Relaxed structures from a DFT study of randomly placed Ru atoms on Ta sites in Ta (Im-3m); 6.0 per 100 lattice sites

They can include metastable forms, forms that only their symmetry keeps from distorting, and reference structures, such as a clean host or a free molecule. Many lattices were held, and may come from another functional. Learned potentials proposed many of the starting structures, and made any amorphous part.

A periodic cell (12 Ru and 188 Ta atoms), relaxed in PBEsol with the lattice free:
200
Lattice="-3.2509 -6.5077 -13.0136 3.2454 -13.0121 6.5064 -14.6538 -1.6339 4.8897" pbc="T T T"
Ta -4.883 -8.113 -11.403
Ta -6.48 -9.799 -9.814
Ta -3.275 -9.783 -9.82
Ta -6.547 -6.479 -9.805
Ta -3.255 -6.514 -9.776
Ta -1.661 -14.676 -8.192
Ta -8.114 -11.374 -8.157
Ta -1.646 -11.397 -8.164
Ta -8.14 -8.124 -8.155
Ta -4.892 -8.142 -8.16
Ta -4.893 -11.409 -8.128
Ta -14.643 -8.114 -8.132
Ta -11.396 -8.138 -8.144
Ta -1.635 -8.138 -8.145
Ta -4.895 -4.909 -8.14
Ta -6.535 -13.054 -6.553
Ta -6.505 -16.267 -6.527
Ta -3.295 -16.293 -6.476
Ta -13.04 -12.984 -6.526
Ta -9.74 -13.048 -6.541
Ta -3.266 -13.034 -6.53
Ta -16.258 -9.795 -6.536
Ta -13.043 -9.79 -6.532
Ta -9.771 -9.764 -6.528
Ta -6.509 -9.766 -6.523
Ta -3.259 -9.772 -6.508
Ta -13 -6.488 -6.475
Ta -9.796 -6.48 -6.485
Ta -6.516 -6.501 -6.509
Ta -3.259 -6.509 -6.502
Ta -8.166 -17.882 -4.906
Ru -4.888 -17.885 -4.897
Ta -1.617 -17.875 -4.884
Ta -14.67 -14.655 -4.887
Ta -1.655 -14.653 -4.919
Ta -11.391 -14.637 -4.889
Ta -8.133 -14.648 -4.858
Ta -4.9 -14.625 -4.896
Ta -14.656 -11.385 -4.857
Ta -11.391 -11.4 -4.885
Ta -8.135 -11.396 -4.888
Ta -4.888 -11.403 -4.87
Ta -1.636 -11.409 -4.86
Ta -11.405 -8.16 -4.877
Ta -14.642 -8.134 -4.874
Ta -8.148 -8.126 -4.874
Ta -4.877 -8.136 -4.866
Ta -1.641 -8.128 -4.856
Ta -8.106 -4.876 -4.86
Ta -4.864 -4.86 -4.874
Ta -1.645 -4.863 -4.904
Ta -9.773 -19.532 -3.261
Ta -6.495 -19.495 -3.286
Ta -13.035 -16.272 -3.261
Ta -9.775 -16.272 -3.258
Ta -6.493 -16.297 -3.282
Ta -9.777 -9.75 -3.26
Ta -16.293 -6.487 -3.25
Ta -12.999 -6.485 -3.254
Ta -9.803 -6.494 -3.279
Ta -3.272 -16.267 -3.249
Ta -0.058 -16.231 -3.224
Ta -3.24 -13.057 -3.22
Ta -0.047 -13.058 -3.214
Ta -13.022 -13.011 -3.25
Ta -9.775 -13.005 -3.236
Ta -6.522 -13.017 -3.24
Ta -13.018 -9.755 -3.236
Ta -6.522 -9.758 -3.232
Ta -3.244 -9.776 -3.227
Ta -6.521 -6.512 -3.23
Ta -3.227 -6.473 -3.208
Ta -6.503 -3.254 -3.242
Ta -3.222 -3.269 -3.216
Ta -8.145 -17.9 -1.653
Ta -14.672 -17.895 -1.631
Ta -11.393 -17.89 -1.614
Ta -4.897 -17.887 -1.601
Ta -14.668 -14.651 -1.635
Ta -8.157 -14.654 -1.611
Ta -4.928 -14.657 -1.62
Ru -1.671 -14.674 -1.646
Ta -11.4 -14.647 -1.606
Ta -14.655 -11.398 -1.595
Ta -4.873 -11.406 -1.616
Ta -1.578 -11.432 -1.562
Ta -11.378 -11.345 -1.583
Ta -8.175 -11.345 -1.59
Ta -14.653 -8.127 -1.61
Ta -11.364 -8.13 -1.571
Ta -8.192 -8.134 -1.573
Ta -4.868 -8.132 -1.621
Ta -1.615 -8.145 -1.602
Ta -14.66 -4.863 -1.606
Ta -11.371 -4.926 -1.57
Ta -8.185 -4.925 -1.595
Ta -4.901 -4.888 -1.616
Ru -1.62 -4.875 -1.61
Ta -1.621 -1.598 -1.626
Ta -13.032 -19.52 0.028
Ta -13.046 -16.265 0.033
Ta -6.547 -16.294 0.038
Ta -3.238 -16.242 -0.026
Ta -0.049 -16.227 -0.032
Ta -3.231 -13.06 -0.027
Ta -13.03 -13.015 0.032
Ta -9.782 -13.035 0.012
Ta -6.535 -13.009 0.018
Ru 0.031 -12.982 0.049
Ta -6.494 -9.758 0.017
Ta -3.227 -9.779 0.018
Ta -13.051 -9.745 0.031
Ru -9.777 -9.736 0.02
Ta 0.009 -9.739 -0.005
Ta -13.057 -6.53 0.029
Ru -9.777 -6.533 0.014
Ta -6.495 -6.531 0.011
Ta -3.2 -6.472 0.012
Ta -0.035 -6.452 0.006
Ta -6.516 -3.275 0.005
Ta -3.219 -3.296 -0.004
Ta -0.065 -3.297 -0.008
Ta -9.777 -3.244 0.01
Ta -9.756 -16.303 0.055
Ta -8.15 -14.616 1.647
Ta -4.877 -14.647 1.629
Ta -1.581 -14.596 1.616
Ta 1.612 -14.599 1.624
Ta -11.387 -11.354 1.634
Ta -4.874 -11.393 1.635
Ta -1.581 -11.394 1.63
Ta 1.568 -11.396 1.626
Ta -8.177 -11.338 1.621
Ta -11.367 -8.135 1.61
Ta -8.183 -8.136 1.6
Ta -4.868 -8.133 1.606
Ta -11.381 -4.926 1.602
Ta -8.18 -4.935 1.611
Ta -4.901 -4.912 1.622
Ru -1.623 -4.894 1.605
Ta -4.878 -1.666 1.618
Ta -8.147 -1.645 1.626
Ta -11.439 -17.886 1.654
Ru -8.15 -17.898 1.653
Ta -11.42 -14.641 1.668
Ta -14.648 -11.402 1.652
Ta -1.601 -8.18 1.653
Ta -14.673 -8.103 1.689
Ta -14.674 -4.901 1.681
Ta -6.549 -16.303 3.244
Ta -9.774 -13.011 3.243
Ta -3.241 -13.01 3.246
Ta -3.246 -6.528 3.233
Ta -0.036 -6.465 3.194
Ta -6.52 -3.274 3.237
Ta -9.749 -16.291 3.261
Ta -13.058 -16.221 3.326
Ta -13.038 -13.035 3.314
Ta -6.522 -13.006 3.257
Ta 0.007 -13.026 3.282
Ta -13.027 -9.759 3.281
Ru -0.003 -9.755 3.251
Ta -9.775 -9.749 3.284
Ta -6.51 -9.741 3.271
Ta -3.298 -9.741 3.269
Ta -6.493 -6.552 3.266
Ta -12.986 -6.488 3.293
Ta -9.791 -6.497 3.299
Ta -13.004 -3.291 3.281
Ta -9.802 -3.294 3.268
Ta 1.597 -11.351 4.843
Ta -1.605 -11.348 4.828
Ta -1.592 -8.168 4.837
Ta -4.892 -14.659 4.884
Ta -11.344 -14.619 4.929
Ta -8.156 -14.632 4.907
Ta -1.624 -14.636 4.895
Ta -11.382 -11.429 4.921
Ta -8.167 -11.403 4.902
Ta -4.872 -11.41 4.884
Ta -11.422 -8.163 4.888
Ta -8.164 -8.134 4.875
Ru -4.87 -8.144 4.868
Ru -11.414 -4.882 4.869
Ta -8.11 -4.892 4.866
Ta -9.776 -16.31 6.529
Ru -9.786 -13.022 6.518
Ta -6.491 -13.007 6.5
Ta -3.22 -12.98 6.533
Ta -0.033 -12.98 6.531
Ta -13.058 -9.791 6.529
Ta -9.782 -9.738 6.518
Ta -6.489 -9.735 6.467
Ta -12.989 -6.488 6.477
Ta -11.376 -14.628 8.125
Ta -8.172 -14.633 8.116
Ta -11.359 -11.432 8.1
Ta -8.164 -11.407 8.105
Ta -9.781 -13.025 9.786
Ta -11.407 -14.65 11.378

A periodic cell (12 Ru and 188 Ta atoms), relaxed in PBEsol with the lattice free:
200
Lattice="-0.0049 -6.4775 -13.0183 -13.0153 -6.5114 3.2666 -6.5007 13.0071 -6.5375" pbc="T T T"
Ta -8.119 4.925 -17.962
Ta -12.981 3.314 -16.342
Ta -9.793 3.309 -16.33
Ta -6.508 3.301 -16.32
Ta -6.511 6.531 -16.309
Ta -17.883 -1.578 -14.698
Ta -14.615 -1.569 -14.719
Ta -11.407 -1.577 -14.717
Ta -8.124 -1.618 -14.682
Ta -4.871 -1.582 -14.659
Ta -17.885 1.648 -14.665
Ta -14.611 1.634 -14.725
Ta -11.41 1.635 -14.713
Ta -8.145 1.677 -14.686
Ta -4.871 1.673 -14.677
Ta -11.386 4.9 -14.65
Ta -8.134 4.921 -14.668
Ta -9.75 -3.265 -13.08
Ta -6.479 -3.266 -13.091
Ta -3.282 -3.29 -13.077
Ta -16.25 -3.212 -13.057
Ta -13.004 -3.232 -13.068
Ta -16.252 0.029 -13.057
Ta -9.767 0.022 -13.061
Ta -13.012 0.024 -13.024
Ta -6.508 0.026 -13.044
Ta -3.248 0.015 -13.039
Ta -16.254 3.26 -13.037
Ta -13.011 3.267 -13.049
Ta -9.772 3.28 -13.04
Ta -6.508 3.294 -13.029
Ta -9.765 6.534 -13.018
Ta -6.484 6.561 -12.991
Ta -6.495 9.738 -12.989
Ta -8.125 -8.09 -11.451
Ta -8.117 -4.911 -11.468
Ta -4.942 -4.918 -11.468
Ta -14.636 -8.151 -11.407
Ta -11.396 -8.103 -11.381
Ru -4.871 -8.146 -11.378
Ta -14.632 -4.863 -11.417
Ta -11.382 -4.871 -11.433
Ta -1.651 -4.882 -11.447
Ta -17.891 -1.59 -11.409
Ta -14.639 -1.594 -11.409
Ta -11.386 -1.619 -11.429
Ta -8.127 -1.635 -11.435
Ta -4.883 -1.632 -11.435
Ta -1.632 -1.641 -11.424
Ta -17.892 1.638 -11.412
Ta -14.649 1.645 -11.391
Ta -11.391 1.642 -11.405
Ta -4.877 1.646 -11.395
Ta -8.127 1.654 -11.407
Ta -14.65 4.884 -11.372
Ta -11.396 4.906 -11.37
Ta -8.127 4.918 -11.387
Ta -4.878 4.889 -11.416
Ta -8.193 8.176 -11.358
Ta -12.99 -9.781 -9.804
Ta -9.766 -9.762 -9.809
Ta -13.012 -6.503 -9.775
Ta -9.748 -6.502 -9.789
Ta -6.478 -6.523 -9.804
Ta -3.295 -6.51 -9.811
Ta -9.748 -3.258 -9.798
Ta -6.505 -3.288 -9.812
Ta -3.268 -3.272 -9.805
Ta -16.262 -3.217 -9.764
Ta -13.006 -3.238 -9.781
Ta -13.014 0.015 -9.756
Ta -9.75 0.005 -9.792
Ta -6.506 0.001 -9.786
Ta -3.249 -0.002 -9.779
Ta -9.764 3.268 -9.755
Ta -13.028 6.531 -9.767
Ta -6.471 6.526 -9.772
Ta -6.475 9.722 -9.803
Ta -16.29 0.044 -9.725
Ta -16.293 3.24 -9.716
Ta -13.025 3.269 -9.74
Ta -6.479 3.309 -9.744
Ta -3.279 3.302 -9.737
Ta -9.775 6.508 -9.745
Ta -8.133 -8.126 -8.16
Ta -4.874 1.605 -8.157
Ta -8.162 8.176 -8.178
Ta -11.382 -8.13 -8.132
Ta -14.642 -4.863 -8.132
Ta -11.381 -4.869 -8.133
Ta -8.127 -4.882 -8.148
Ta -4.888 -4.88 -8.144
Ta -1.635 -4.871 -8.129
Ta -14.646 -1.607 -8.111
Ta -11.372 -1.624 -8.138
Ta -8.12 -1.629 -8.143
Ta -4.879 -1.65 -8.145
Ta -1.629 -1.636 -8.126
Ru -17.907 1.641 -8.127
Ta -14.622 1.634 -8.107
Ta -11.37 1.631 -8.12
Ta -8.12 1.638 -8.143
Ta -17.939 4.91 -8.111
Ta -14.636 4.909 -8.086
Ta -11.427 4.923 -8.098
Ta -8.156 4.903 -8.143
Ru -4.878 4.896 -8.149
Ta -11.394 8.159 -8.122
Ta -6.479 6.499 -6.568
Ta -6.517 9.787 -6.573
Ta -13.022 -9.757 -6.504
Ta -13.018 -6.504 -6.504
Ta -9.753 -6.493 -6.487
Ta -6.514 -6.485 -6.482
Ta -12.999 -3.24 -6.48
Ta -9.747 -3.241 -6.471
Ta -6.509 -3.248 -6.476
Ta -3.255 -3.243 -6.508
Ta -16.312 0.009 -6.497
Ta -12.992 -0.01 -6.482
Ta -9.739 -0.002 -6.521
Ta -6.494 -0.007 -6.502
Ta -3.252 -0.014 -6.494
Ta -13.017 3.239 -6.494
Ta -16.289 3.252 -6.524
Ta -9.753 3.264 -6.501
Ta -6.484 3.272 -6.532
Ta -3.266 3.269 -6.532
Ta -16.31 6.547 -6.478
Ru -13.022 6.524 -6.506
Ta -9.746 6.532 -6.526
Ta -9.803 9.805 -6.494
Ta -14.64 -4.874 -4.858
Ta -14.602 -1.631 -4.86
Ta -14.637 1.62 -4.881
Ta -11.345 1.603 -4.86
Ta -8.135 1.604 -4.856
Ta -4.87 1.62 -4.912
Ta -1.607 1.593 -4.857
Ta -17.9 1.653 -4.881
Ta -17.93 4.914 -4.945
Ta -14.604 4.938 -4.905
Ta -11.428 4.922 -4.899
Ta -8.113 4.884 -4.903
Ta -4.882 4.872 -4.875
Ta -14.563 8.1 -4.913
Ta -11.425 8.078 -4.913
Ta -4.87 8.143 -4.919
Ta -8.14 8.155 -4.926
Ta -11.392 -8.139 -4.846
Ta -11.389 -4.866 -4.841
Ta -8.139 -4.857 -4.82
Ta -4.876 -4.833 -4.812
Ta -11.326 -1.594 -4.829
Ta -8.147 -1.595 -4.826
Ta -4.86 -1.644 -4.828
Ta -1.633 -1.628 -4.821
Ta -16.293 -0.033 -3.294
Ru -9.709 0.015 -3.265
Ta -12.994 3.222 -3.279
Ta -6.472 3.22 -3.258
Ta -16.258 3.273 -3.301
Ta -9.748 3.274 -3.276
Ta -16.289 6.541 -3.323
Ru -13.016 6.518 -3.293
Ta -9.742 6.518 -3.29
Ta -6.489 6.514 -3.284
Ta -13.025 -6.52 -3.248
Ta -9.78 -6.504 -3.185
Ta -12.992 -3.249 -3.19
Ta -9.805 -3.235 -3.166
Ta -6.543 -3.218 -3.189
Ru -3.257 -3.223 -3.217
Ta -12.98 -0.064 -3.211
Ta -6.454 0.026 -3.225
Ta -3.3 0.037 -3.217
Ta -3.261 3.21 -3.25
Ta -1.669 -1.616 -1.666
Ta -14.626 1.607 -1.662
Ta -11.343 1.586 -1.69
Ru -4.86 1.632 -1.673
Ta -1.587 1.574 -1.682
Ta -11.434 -4.931 -1.567
Ta -8.142 -4.869 -1.552
Ta -14.668 -1.661 -1.62
Ru -11.407 -1.685 -1.588
Ta -8.146 -1.582 -1.625
Ta -4.915 -1.606 -1.601
Ta -8.122 1.56 -1.642
Ta -9.822 -0.063 -0.054
Ru -13.072 -6.541 -0.008
Ta -12.961 -3.271 0.013
Ta -9.791 -3.253 0.018
Ta -6.48 -3.209 0.041
Ta -16.254 -0.014 -0.019
Ta -12.994 -0.045 -0.038
Ru -6.591 -0.009 -0.026
Ta -3.325 -0.013 -0.037
Ru -11.341 -4.858 1.647
Ta -12.995 -6.474 3.214

A periodic cell (12 Ru and 188 Ta atoms), relaxed in PBEsol with the lattice free:
200
Lattice="0.0068 -6.5115 13.0125 -0.0064 -13.0084 -6.4989 16.2791 0.003 0.0099" pbc="T T T"
Ta 3.283 -12.978 -6.465
Ru 4.881 -11.376 -4.874
Ta 8.161 -11.375 -4.86
Ta 11.408 -11.354 -4.892
Ta 14.624 -11.397 -4.889
Ta 1.579 -11.348 -4.873
Ta 3.273 -12.961 -3.272
Ta 6.485 -12.985 -3.281
Ta 9.761 -13.004 -3.262
Ta 13.018 -12.996 -3.256
Ta 3.259 -9.767 -3.27
Ta 6.478 -9.789 -3.291
Ta 9.779 -9.751 -3.254
Ta 13.051 -9.707 -3.28
Ta 16.239 -9.716 -3.272
Ta -0.004 -12.998 -3.249
Ru 0.042 -6.517 -3.204
Ta 6.525 -6.503 -3.242
Ta 14.691 -8.1 -1.655
Ta 1.623 -14.614 -1.62
Ta 4.875 -14.619 -1.625
Ta 8.135 -14.621 -1.624
Ta 11.403 -14.614 -1.622
Ta 14.649 -14.611 -1.604
Ta 1.605 -11.354 -1.613
Ta 4.871 -11.372 -1.586
Ta 8.139 -11.379 -1.61
Ta 11.419 -11.366 -1.61
Ta 14.65 -11.339 -1.642
Ta 1.592 -8.117 -1.634
Ta 4.876 -8.141 -1.623
Ta 8.143 -8.141 -1.624
Ta 11.44 -8.129 -1.62
Ta 1.591 -4.936 -1.65
Ta 4.879 -4.886 -1.614
Ta 8.183 -4.866 -1.588
Ta 11.41 -4.879 -1.622
Ta 14.691 -4.946 -1.648
Ta 0.003 -16.251 0.004
Ta 9.763 -16.258 0.028
Ta 13.022 -16.239 0.026
Ta 3.247 -12.988 0.021
Ta 6.504 -13.001 0.026
Ta 9.774 -12.995 0.031
Ta 6.501 -9.755 -0.013
Ta 9.775 -9.764 0.025
Ta 3.237 -9.739 0.014
Ta 3.245 -6.525 -0.016
Ta 6.512 -6.516 0.015
Ta 9.785 -6.544 0.006
Ta 13.07 -6.542 0.011
Ta 0.013 -3.3 -0.013
Ta 3.232 -3.28 0.004
Ta 6.485 -3.26 0.014
Ru 9.778 -3.255 -0.002
Ta 13.054 -3.293 -0.012
Ta 13.055 -12.951 0.056
Ta 16.249 -12.943 0.055
Ta 13.08 -9.742 0.065
Ta 16.235 -9.739 0.068
Ta 16.258 -6.557 0.074
Ta 1.606 -14.613 1.647
Ta 11.404 -14.61 1.632
Ru 14.664 -8.152 1.644
Ta 11.397 -8.144 1.632
Ta 8.169 -4.859 1.601
Ta 11.39 -4.872 1.595
Ta 14.654 -4.872 1.64
Ta 11.371 -1.652 1.591
Ta 1.626 -1.627 1.624
Ta 4.887 -1.645 1.623
Ta 8.163 -1.636 1.59
Ta 14.645 -1.634 1.622
Ta 4.886 -14.639 1.652
Ta 8.15 -14.638 1.665
Ta 14.643 -14.627 1.657
Ta 1.628 -11.364 1.653
Ta 8.112 -11.365 1.673
Ta 11.398 -11.382 1.663
Ru 14.647 -11.356 1.656
Ta 4.911 -11.348 1.684
Ta 8.1 -8.167 1.66
Ta 1.667 -8.126 1.669
Ta 4.889 -8.143 1.684
Ta 1.648 -4.936 1.661
Ta 4.851 -4.928 1.657
Ta 6.527 -6.487 3.247
Ta 9.784 -6.506 3.24
Ta 13.043 -6.547 3.234
Ta 13.025 -3.26 3.25
Ta 6.511 -3.244 3.236
Ta 3.259 -16.262 3.278
Ta 6.547 -16.307 3.306
Ta 9.773 -16.255 3.328
Ta 12.98 -16.201 3.306
Ta 16.258 -16.226 3.285
Ta 3.242 -13.013 3.281
Ta 6.518 -13.042 3.274
Ta 9.804 -13.033 3.299
Ta 13.039 -12.965 3.306
Ta 16.222 -12.937 3.293
Ta 3.226 -9.776 3.273
Ru 6.507 -9.755 3.264
Ta 9.801 -9.762 3.266
Ta 13.095 -9.783 3.254
Ta 16.212 -9.772 3.262
Ta 16.238 -6.56 3.252
Ru 3.248 -6.525 3.261
Ta 0.01 -3.271 3.259
Ta 9.772 -3.25 3.267
Ta 3.254 -3.231 3.25
Ta 4.879 -8.139 4.841
Ta 1.604 -17.873 4.905
Ta 4.871 -17.893 4.883
Ru 8.148 -17.894 4.9
Ta 11.42 -17.902 4.898
Ta 14.644 -17.875 4.898
Ta 1.607 -14.62 4.913
Ta 4.872 -14.648 4.907
Ta 8.128 -14.616 4.9
Ru 11.401 -14.62 4.899
Ta 14.652 -14.604 4.89
Ta 1.618 -11.386 4.9
Ta 4.912 -11.357 4.87
Ta 8.109 -11.353 4.861
Ta 11.402 -11.367 4.886
Ru 14.646 -11.389 4.892
Ta 8.109 -8.159 4.851
Ta 1.643 -8.137 4.862
Ta 11.42 -8.143 4.88
Ta 14.653 -8.148 4.902
Ta 1.653 -4.924 4.858
Ta 4.857 -4.914 4.851
Ta 8.137 -4.884 4.859
Ta 11.407 -4.883 4.88
Ta 14.659 -4.881 4.893
Ta 6.523 -19.47 6.523
Ta 9.733 -19.462 6.489
Ta 6.518 -16.316 6.518
Ta 9.775 -16.247 6.459
Ta 13.013 -16.185 6.51
Ta 16.234 -16.205 6.546
Ta 3.224 -13.01 6.527
Ta 6.523 -13.012 6.509
Ta 9.808 -13.036 6.481
Ta 13.056 -13.006 6.498
Ta 3.245 -9.765 6.51
Ta 9.773 -9.765 6.49
Ta 13.07 -9.824 6.496
Ta 16.234 -9.822 6.497
Ta 6.507 -9.745 6.541
Ta 0.004 -6.535 6.495
Ta 3.258 -6.526 6.531
Ta 6.507 -6.511 6.497
Ta 9.767 -6.506 6.508
Ta 13.027 -6.518 6.514
Ta 3.258 -3.261 6.5
Ta 6.514 -3.259 6.502
Ta 3.272 -16.279 6.553
Ta 16.177 -12.985 6.559
Ta 4.895 -14.616 8.127
Ta 8.145 -14.649 8.121
Ru 14.63 -14.633 8.107
Ta 4.893 -11.376 8.137
Ta 8.15 -11.392 8.136
Ta 11.409 -11.409 8.119
Ru 14.629 -11.386 8.108
Ta 1.607 -8.164 8.13
Ta 4.885 -8.136 8.146
Ta 11.4 -8.148 8.141
Ta 14.645 -8.131 8.142
Ta 1.622 -4.878 8.136
Ta 4.893 -4.889 8.133
Ta 8.149 -4.878 8.124
Ta 1.597 -14.608 8.171
Ta 11.399 -14.622 8.154
Ta 1.579 -11.438 8.161
Ta 8.154 -8.125 8.152
Ta 11.397 -4.864 8.164
Ta 14.648 -4.866 8.154
Ta 13.113 -13.015 9.678
Ta 9.788 -9.773 9.739
Ta 13.049 -9.815 9.727
Ta 16.237 -9.809 9.714
Ta 3.279 -13.024 9.753
Ta 9.792 -13.018 9.765
Ta 3.237 -9.776 9.768
Ta 6.529 -9.753 9.79
Ta 3.261 -6.514 9.785
Ta 6.55 -6.485 9.807
Ta 9.747 -6.482 9.804
Ta 13.009 -6.522 9.776
Ta 16.279 -6.517 9.77
Ta 1.621 -8.151 11.391
Ta 8.18 -8.185 11.429
Ta 11.374 -8.181 11.409
Ta 14.647 -8.173 11.372
Ta 4.902 -8.129 11.409
Ta 13.012 -6.52 13.003
Ta 16.279 -6.511 13.013
